FePt₅Zn₄ (space group #123) was studied in r2SCAN+rVV10, where its magnetic moment per atom equals 0.37 μB/atom.

MgScAl₆ (space group #123) ((001) in-plane biaxial strain of +1%) was studied in HSE06, where its calculated energy band gap equals 0.00 eV.

Within r²SCAN, Lu2TiNbO7 (space group Cmcm) is found to have a volume per atom of 12.1 Å^3/atom.

Within WC+SOC, ScPt₂Cd (space group #123) is found to have a density of states N(E) averaged over approximately EF ± 0.2 eV of 0.269 states/eV per atom and a Fermi-surface average of vF of 7.542 10⁵ m/s.

SrCoCuGe₂ (space group #119) was studied in PBEsol+DMFT, where its highest long-lived on-site d-electron moment in the paramagnetic (PM) phase equals 0.622 μB, its max. instantaneous d moment equals 1.502 μB and its effective mass enhancement equals 1.763.

Na₂LuScTe₄ (space group #10) was studied in PBEsol, where its lowest q = 0 optical phonon frequency ν_opt (minus sign if imaginary) equals 46.11 cm⁻¹.

RuRh₄Ni₅ (space group #156) (under biaxial strain of +2.25% in the (0001) plane, other dimensions fixed) was studied in PET-OMat-S (machine-learned potential), where its ΔE vs. the undeformed cell equals 19.23 meV atom⁻¹ and its mean biaxial stress (tension positive) equals 10.12 GPa.

Within PBEsol, InBi (space group P-6m2) (+1% uniaxial strain along [0001]) (remark: doubtful: the k-mesh, or the interpolation on it, may be too coarse) is found to have a density of states N(E) averaged over approximately EF ± 0.2 eV of 0.535 states/eV per atom.

Zr₃SSe₂Te₃ (space group #156) was studied in SCAN (remark: doubtful: it includes the strain energy of another functional's geometry), where its enthalpy of formation equals -1.30 eV per atom.

Within MS0, C₁₂H₈N₂O₄ (space group #2) (at 1 GPa) is found to have a conduction-band effective mass of 0.95 m₀.

PtIn₂SnO₆ (space group #146) was studied in r2SCAN+rVV10 (remark: doubtful: it includes the strain energy of another functional's geometry), where its enthalpy of formation equals -1.33 eV per atom.

Within r²SCAN, MnCo₄Ga₃ (space group #123) (remark: doubtful: it includes the strain energy of another functional's geometry) is found to have an enthalpy of formation of -0.20 eV per atom.

SrAg₂S₂ (space group #141) (+1.5% [100] uniaxial strain) was studied in SevenNet-0 (machine-learned potential), where its ΔE vs. the undeformed cell equals 0.642 meV atom⁻¹ and its uniaxial normal stress (compression negative) equals 0.549 GPa.

Within LDA, VAu6Zn (space group P4/mmm) (remark: doubtful: it includes the strain energy of another functional's geometry) is found to have an enthalpy of formation of 0.02 eV per atom.

Sc₄WMn₅ (space group #123) (FM state) was studied in rVV10 (remark: doubtful: it includes the strain energy of another functional's geometry), where its enthalpy of formation equals 0.06 eV per atom.

Ga6N3PAs2 (space group P3m1) was studied in PET-OMAD-S (machine-learned potential), where its elastic stiffness constant C44 equals 42.43 GPa, its Poisson's ratio from the Hill-averaged bulk and shear moduli equals 0.309, its estimated Vickers hardness (empirical correlation) equals 6.491 GPa, its polycrystalline longitudinal elastic wave velocity vl equals 5.332 km s⁻¹, its transverse wave speed cT in a polycrystalline solid equals 2.801 km s⁻¹ and its ΘD (elastic) equals 368.6 K.

IrGe (space group #186) was studied in HSE06 (remark: without LO-TO splitting), where its highest optical phonon frequency at Γ equals 271 cm⁻¹.

Within r²SCAN, TaTiW₄ (space group #12) (-0.8% [010] uniaxial strain) is found to have a density of states N(E) averaged over approximately EF ± 0.2 eV of 0.649 states/eV per atom, a ΔE vs. the undeformed cell of 1.105 meV atom⁻¹ and a uniaxial normal stress (compression negative) of -2.741 GPa.

Li₃Ba₂SrAsSb₂ (space group #38) was studied in LDA, where its hole eff. mass (directional harmonic avg.) equals 0.220 m₀.

Within PET-MAD-S 1.6 (machine-learned potential), Ta₂SC (space group #194) is found to have a volume per atom of 13.7 Å^3/atom.

Within r2SCAN+D3(BJ), C₇H₅NS₅ (space group #2) (-1% [100] uniaxial strain) is found to have a volume per atom of 13.6 Å^3/atom.

Within PET-MAD-S 1.6 (machine-learned potential), ZnTiH₆ (space group #166) is found to have a lowest q = 0 optical phonon frequency ν_opt (minus sign if imaginary) of -649.5 cm⁻¹.

Tl₂PBi (space group #122) (under +4.5% shear between [001] and [110]) was studied in r²SCAN, where its density of states N(E) averaged over approximately EF ± 0.2 eV equals 0.102 states/eV per atom, its ΔE vs. the undeformed cell equals 4.729 meV atom⁻¹ and its shear stress equals 0.975 GPa.

LiBaYICl₅ (space group #1) was studied in LDA, where its conduction-band effective mass equals 1.84 m₀.